Calculated properties

Task: estimate the a collision-limit estimate on CCSD(T)//PBE0-D3(BJ) result for the gas-phase reaction La(allyl)3 → La(allyl)2 + allyl (remark: not checked against measurements; the program warned about an electronic state).
Answer: log10 of the upper limit to the high-pressure-limit rate constant (s⁻¹) at 200 °C -13.2, log10 of the upper limit to the high-pressure-limit rate constant (s⁻¹) at 300 °C -7.5 and log10 of the upper limit to the high-pressure-limit rate constant (s⁻¹) at 400 °C -3.5

Q: What does r2SCAN+rVV10//rev-vdW-DF2 give for the reaction CH3OH* → CH2OH* + H* on Al-terminated γ-TiAl(110) (remark: the same calculation in rev-vdW-DF2 missed its lab check; the slab's lower magnetic state isn't used)?
A: The E$_{TS}$ − E$_{IS}$, with the adsorbed reactant as initial state is 1.71 eV and the transition-state energy relative to the gas-phase reactant is 0.90 eV.

Task: estimate the transition-state theory on HSE06-D3(BJ)//r2SCAN+rVV10 result for the reaction C5H10F3OSi* + H* → C5H11F3OSi at a full inhibitor layer of (dimethylamino)dimethyl(3,3,3-trifluoropropyl)silane (bound by SiMe2(C2H4CF3)(NMe2) + H* → SiC5H10F3* + C2H7N; 1.8 per nm²) on a-Al$_2$O$_3$ with an OH site density of 7.2 sites/nm² (lateral cell area: 1.11 nm²) (remark: r2SCAN+rVV10 missed its lab check on layers' densities and losses; one patch of a glass that a learned potential made; the slab has a lower form).
Answer: Arrhenius activation energy in the forward direction at 250 °C 1.23 eV, log10 k$_{fwd}$ (k$_{fwd}$ in s⁻¹) at 250 °C 0.6, log10 k$_r$ (reverse reaction, k$_r$ in s⁻¹) at 250 °C 13.0, Arrhenius-form activation energy for release of the gaseous product from the surface at 250 °C 1.14 eV and log10(k$_{des}$/s⁻¹) of the gaseous product at 250 °C 8.6

Task: estimate the r2SCAN+rVV10//rev-vdW-DF2 result for the reaction HfHNCl* → HfHN* + Cl* on Hf/N-terminated HfN(100) (remark: the same calculation in rev-vdW-DF2 missed its lab check; the program warned about an electronic state).
Answer: E$_{TS}$ − E$_{IS}$, with the adsorbed reactant as initial state 0.82 eV